r²SCAN+rVV10 gives Sn on Mg's site in MgZnSe2 (space group P-4m2) (an ordered alloy) a nearest-neighbour Sn–Se distance, charge state 0 of 2.84 Å and a distance of the Sn atom from the lattice site, charge 0 of 0.02 Å.